1. rock salt GaN with Be on 25% of the cation sites and Zr on 25% of the cation sites, stress-free, one quasi-random Ga24Be12Zr12N48 cell: HSE06 on r2SCAN+rVV10 geometries (remark: this method missed its lab check) theoretical energy gap (counting any defect levels) 2.99 eV
2. Hf0.5Zr0.5O2:N in the monoclinic P21/c phase, N on 3.12% of the anion sublattice, compensating V_O on 1.56% of sites, clamped to the polar phase's (001) plane at -2% biaxial strain, in its own lowest orientation, one quasi-random Hf16Zr16O61N2 cell: DFT (PBEsol) (remark: not checked against measurements) theoretical energy gap (counting any defect levels) 3.50 eV
3. Ce-doped polar orthorhombic HfO2 (Pca2₁) with Ce on 12.5% of cation sites, (001) film at +2% biaxial strain, one quasi-random Hf28Ce4O64 cell, uniform polarization reversal through the tetragonal structure: HSE06 on r2SCAN+rVV10 geometries (remark: the tetragonal structure is distorted) theoretical energy gap (at the transition state) 3.88 eV
4. antipolar orthorhombic (Pbca) HfO2 with Ba on 6.25% of the cation sites and Mo on 6.25% of the cation sites, stress-free, one quasi-random Hf28Ba2Mo2O64 cell: DFT-LDA (remark: not checked against measurements) theoretical energy gap (counting any defect levels) 1.34 eV
5. monoclinic (P21/c) HfO2 with N on 3.12% of the anion sites and compensating vacancies on 1.56% of the O sites, clamped to the polar phase's (001) plane at -2% biaxial strain, in its own lowest orientation, Hf32O61N2 cell: DFT (r2SCAN) (remark: not checked against measurements) theoretical energy gap (counting any defect levels) 3.99 eV
6. a bilayer of MoSSe (Se-Mo-S from the bottom) on MoSSe (S-Mo-Se from the bottom) in AbA BcB stacking, under a vertical pressure of 8 GPa, sites lettered from the bottom, anions in capitals: HSE06 on r2SCAN+rVV10 geometries (remark: not checked against measurements) theoretical energy gap 1.34 eV
7. polar orthorhombic (Pca21) ZrO2 with Sr on 6.25% of the cation sites and compensating vacancies on 3.12% of the O sites, (001) film at 0% biaxial strain, one quasi-random Zr30Sr2O62 cell, uniform polarization reversal with oxygen crossing the cation planes, through Pbcm: HSE06 on r2SCAN+rVV10 geometries theoretical energy gap (at the transition state) 4.85 eV
8. HfO2 in the antipolar Pbca structure, dual-substituted on the cation sublattice with 6.25% Mg and 12.5% Ta, stress-free, one quasi-random Hf26Ta4Mg2O64 cell: DFT (PBEsol) (remark: not checked against measurements) theoretical energy gap (counting any defect levels) 3.23 eV
9. polar o-HfO2 with 6.25% of the cations replaced by Mg and 3.12% of the O sites left vacant as compensation, (111) film at +2% biaxial strain, one quasi-random Hf30Mg2O62 cell, lowest unconstrained path found for polarization reversal in 32 formula units: HSE06 on r2SCAN+rVV10 geometries theoretical energy gap (at the transition state) 5.74 eV
10. 4-layer stack of GaSe in AbbA CaaC BccB CbbC stacking, sites lettered from the bottom, anions in capitals: HSE06 on r2SCAN+rVV10 geometries (remark: not checked against measurements) theoretical energy gap 2.13 eV
11. rock salt GaN with Sr on 4.17% of the cation sites and Sn on 4.17% of the cation sites, stress-free, one quasi-random Ga44Sr2Sn2N48 cell: HSE06 on r2SCAN+rVV10 geometries (remark: this method missed its lab check) theoretical energy gap (counting any defect levels) 1.60 eV
12. Zr-site co-substituted SrZrO3 perovskite (1 Al + 1 Nb, 8-f.u. cell), lowest arrangement found, stress-free, space group P-1: DFT (PBEsol) (remark: not checked against measurements) theoretical energy gap 2.89 eV
13. polar orthorhombic (Pca21) HfO2 with Gd on 6.25% of the cation sites and compensating vacancies on 1.56% of the O sites, (001) film at +2% biaxial strain, one quasi-random Hf30Gd2O63 cell, uniform polarization reversal through the tetragonal structure: HSE06 on r2SCAN+rVV10 geometries (remark: the tetragonal structure is distorted; 4f levels left out) theoretical energy gap (at the transition state) 5.40 eV
14. wurtzite AlN with Zn on 8.33% of the cation sites and Zr on 8.33% of the cation sites, (0001) film at -3% biaxial strain, one quasi-random Al40Zn4Zr4N48 cell, lowest unconstrained path found for polarization reversal in 48 formula units: HSE06 on r2SCAN+rVV10 geometries theoretical energy gap (at the transition state) 3.18 eV
15. wurtzite ZnS with Cd on 16.7% of the cation sites, stress-free, one quasi-random Zn40Cd8S48 cell: hybrid DFT (HSE06) (remark: this method missed its lab check) theoretical energy gap (counting any defect levels) 3.07 eV
16. monolayer H-WTe2 on a monolayer of polar CuInP2S6, √3×√3 on 1×1 cells, rotated by 30°, the polar layer strained to fit, the polar layer's dipole away from H-WTe2, which lies on its side without the Cu: rev-vdW-DF2 (remark: not checked against measurements) theoretical energy gap 0.26 eV
17. strontium- and germanium-codoped wurtzite AlN, with 25% and 25% of cation sites occupied, respectively, stress-free, one quasi-random Al24Sr12Ge12N48 cell: hybrid DFT (HSE06) (remark: this method missed its lab check) theoretical energy gap (counting any defect levels) 2.04 eV
18. polar orthorhombic (Pca21) ZrO2 with Mg on 6.25% of the cation sites and compensating vacancies on 3.12% of the O sites, clamped to the polar phase's (001) plane at -2% biaxial strain, in its own lowest orientation, one quasi-random Zr30Mg2O62 cell: r2SCAN+rVV10 (remark: not checked against measurements) theoretical energy gap (counting any defect levels) 4.11 eV